First-principles data

At the PBE0-D3(BJ) level, the gas-phase reaction LaMeCl2 → LaCl2 + Me shows a r(La-C), leaving ligand, reactant geometry of 2.421 Å, an overall Wiberg-Mayer bond order between the leaving ligand and the rest of the complex of 0.90, a relaxed bond stiffness (inverse compliance) of the bond being cleaved of 133 N/m, a Bader fragment charge of the leaving ligand before dissociation of -0.59 e and a vertical bond dissociation energy, electronic energy only of 317 kJ/mol.
At the PBE0-D3(BJ) level, the gas-phase reaction LaCp2(iPr) → LaCp2 + iPr shows a r(La-C), leaving ligand, reactant geometry of 2.474 Å, an overall Wiberg-Mayer bond order between the leaving ligand and the rest of the complex of 0.75, a relaxed bond stiffness (inverse compliance) of the bond being cleaved of 127 N/m, a Bader fragment charge of the leaving ligand before dissociation of -0.56 e and a vertical bond dissociation energy, electronic energy only of 267 kJ/mol.
At the PBE0-D3(BJ) level, the gas-phase reaction La(vinyl)Cl2 → LaCl2 + vinyl shows a r(La-C), leaving ligand, reactant geometry of 2.401 Å, an overall Wiberg-Mayer bond order between the leaving ligand and the rest of the complex of 0.82, a relaxed bond stiffness (inverse compliance) of the bond being cleaved of 160 N/m, a Bader fragment charge of the leaving ligand before dissociation of -0.58 e and a vertical bond dissociation energy, electronic energy only of 362 kJ/mol.
At the PBE0-D3(BJ) level, the gas-phase reaction La(vinyl)3 → La(vinyl)2 + vinyl shows a r(La-C), leaving ligand, reactant geometry of 2.447 Å, an overall Wiberg-Mayer bond order between the leaving ligand and the rest of the complex of 0.77, a relaxed bond stiffness (inverse compliance) of the bond being cleaved of 140 N/m, a Bader fragment charge of the leaving ligand before dissociation of -0.64 e and a vertical bond dissociation energy, electronic energy only of 352 kJ/mol.
At the PBE0-D3(BJ) level, the gas-phase reaction LaEt3 → LaEt2 + Et shows a r(La-C), leaving ligand, reactant geometry of 2.468 Å, an overall Wiberg-Mayer bond order between the leaving ligand and the rest of the complex of 0.80, a relaxed bond stiffness (inverse compliance) of the bond being cleaved of 122 N/m, a Bader fragment charge of the leaving ligand before dissociation of -0.60 e and a vertical bond dissociation energy, electronic energy only of 302 kJ/mol.
According to PBE0-D3(BJ), the gas-phase reaction LaCp2(tBu) → LaCp2 + tBu has a r(La-C), leaving ligand, reactant geometry of 2.483 Å, an overall Wiberg-Mayer bond order between the leaving ligand and the rest of the complex of 0.72, a relaxed bond stiffness (inverse compliance) of the bond being cleaved of 125 N/m, a Bader fragment charge of the leaving ligand before dissociation of -0.56 e and a vertical bond dissociation energy, electronic energy only of 258 kJ/mol.